Calculated properties

[r²SCAN] (100) L21 Ni2ZrAl surface, terminated by a half-occupied layer of Ni, with ZrAl beneath: tensile surface stress averaged over directions = 1.9 N/m
[r²SCAN] (310) HfTi4Bi4 surface (I4/m, #87), Bi-terminated, with Ti, Bi and Ti beneath: work function = 4.03 eV
[r²SCAN] Hf12ZrN7 (R-3, #148), V_{Hf}⁰, 18f position, fractional coordinates 0.05, 0.88, 0.33, hafnium-rich environment: unrelaxed formation energy = 3.37 eV, change of net moment = 0.0 μB
[r²SCAN] (10-12) YMgCuP2 surface (P3m1, #156), P-terminated, with YCu beneath, from the bulk band edges: electron affinity = 3.63 eV
[r²SCAN] LaRh2Ge2 (I4/mmm, #139), dilute As solute (remark: it replaces Ge; with a chemical potential of -1.11 eV for the replaced atom): heat of solution from its element = -1.23 eV
[DD-RSH-CAM] GaAs, Cl_{As}: transition level above valence band (+2/0) = 1.22 eV, transition level below conduction band (+2/0) = 0.31 eV
[r²SCAN with HSE06 band edges] DyMoO4Cl (C2/m, #12), H_{i}: unpaired electrons (charge +1) = 0.00, unpaired electrons (charge 0) = 1, unpaired electrons (charge -1) = 0.00
[r²SCAN+rVV10 with HSE06 band edges] Hg2ZnTe3 (Cc, #9), Hg_{i}, at the allowed chemical potentials that minimize its formation energy (remark: further charges may be stable): formation energy with Fermi level in mid gap = 1.25 eV